Calculated properties

RuPdP (F-43m), (110) face, 7.8 Å slab / PBEsol / γ_surf 1.83 J/m2
CoCu8 (I4/mmm), (001) face, 5.3 Å slab / r2SCAN / γ_surf 1.80 J/m2
Ga2AlB2As5 (R3m), (11-20) face, 3.7 Å slab / PBEsol / γ_surf 0.48 J/m2
Pd3Ag4 (Immm), (100) face, 5.6 Å slab / WC / γ_surf 1.65 J/m2
TaRuAu (I4mm), (110) face, 11.7 Å slab / HSE06 (remark: doubtful: it includes the strain energy of another functional's geometry) / γ_surf 2.24 J/m2
SrAg2Zn2 (P4/nmm), (100) surface, 6.7 Å film / BEEF-vdW (remark: doubtful: it includes the strain energy of another functional's geometry) / γ_surf 0.66 J/m2
Tl2MnCl2Br4 (I4/mmm), (101) surface, 22.8 Å film / r2SCAN / γ_surf 0.08 J/m2
In3Al2AsSb4 (I-4m2), (100) face, 8.9 Å slab / r2SCAN / γ_surf 0.49 J/m2
In3NP2 (Cmc2_1), (110) face, 11.5 Å slab / r2SCAN+D3(BJ)+SOC (remark: doubtful: it includes the strain energy of another functional's geometry) / γ_surf 0.76 J/m2
ordered MgIn0.8Al0.2 (P4/mmm), (110) face, 4.5 Å slab / LDA (remark: doubtful: it includes the strain energy of another functional's geometry) / γ_surf 0.73 J/m2
ScAg2Zn (P4mm), (110) surface, 9.4 Å film / PBEsol / γ_surf 1.09 J/m2
Sc3AsTe2 (C2/c), (010) surface, 18.0 Å film / HSE06 (remark: doubtful: it includes the strain energy of another functional's geometry) / γ_surf 1.15 J/m2
CoAgCu5 (R3m), (11-20) face, 6.5 Å slab / r2SCAN / γ_surf 1.54 J/m2
In4PAs2Sb (I-42m), (100) surface, 6.1 Å film / HSE06 (remark: doubtful: it includes the strain energy of another functional's geometry) / γ_surf 0.73 J/m2
CaYIr2Ga (Imm2), (100) face, 10.1 Å slab / PBEsol / γ_surf 1.42 J/m2
SrMg2Ag4 (I4/mmm), (100) surface, 10.7 Å film / PBEsol / γ_surf 1.05 J/m2
Cs4CaF5 (I4/m), (001) face, 4.5 Å slab / r2SCAN+SOC / γ_surf 0.21 J/m2
SnS (P2_12_12_1), (001) face, 19.4 Å slab / MS0 (remark: doubtful: it includes the strain energy of another functional's geometry) / γ_surf 0.20 J/m2
Sr2In2Al (C2/m), (001) face, 10.5 Å slab / OFR2 (remark: doubtful: it includes the strain energy of another functional's geometry) / γ_surf 0.67 J/m2
Y2Co2Ga (Cmmm), (100) face, 7.4 Å slab / r2SCAN (remark: doubtful) / γ_surf 1.47 J/m2
Au3Ag2In4 (P3m1), (11-20) face, 6.7 Å slab / PBEsol / γ_surf 0.78 J/m2
Ti3Zn2Ga (P4/mmm), (110) face, 7.9 Å slab / LDA (remark: doubtful: it includes the strain energy of another functional's geometry) / γ_surf 2.17 J/m2
Mg4Au2Sn (R-3m), (0001) face, 7.7 Å slab / PBEsol / γ_surf 0.81 J/m2
BaZn2AlSn (I4mm), (100) face, 6.9 Å slab / r2SCAN / γ_surf 0.80 J/m2
W3GeSi5 (I4mm), (110) face, 6.8 Å slab / HSE06 (remark: doubtful: it includes the strain energy of another functional's geometry) / γ_surf 2.50 J/m2
CaAuBi2 (P4/nmm), (100) face, 11.7 Å slab / HSE06 (remark: doubtful: it includes the strain energy of another functional's geometry) / γ_surf 0.49 J/m2
Pt4Pd4Zn (I4/mmm), (110) surface, 5.8 Å film / r2SCAN / γ_surf 1.78 J/m2
GaAl2As3 (Cmc21), (010) surface, 10.4 Å film / r2SCAN / γ_surf 0.71 J/m2
ordered ScTe0.5S0.5 (P6_3/mmc), (11-20) face, 3.8 Å slab / HSE06 (remark: doubtful: it includes the strain energy of another functional's geometry) / γ_surf 0.63 J/m2
LaAg2Zn (R-3m), (11-20) face, 11.4 Å slab / r2SCAN / γ_surf 0.98 J/m2
ordered Cd0.2Zn0.8Te (I-4), (100) face, 19.4 Å slab / WC (remark: doubtful: it includes the strain energy of another functional's geometry) / γ_surf 0.66 J/m2
half-Heusler HfRuSb, (110) face, 13.2 Å slab / r2SCAN+SOC / γ_surf 1.54 J/m2